First-principles data

Calculations on CoPdRuV (Pmmm, orthorhombic) with GGA-PBEsol (remark: without LO-TO splitting) yield a highest phonon wavenumber at q = 0 (without LO–TO splitting) of 255 cm-1.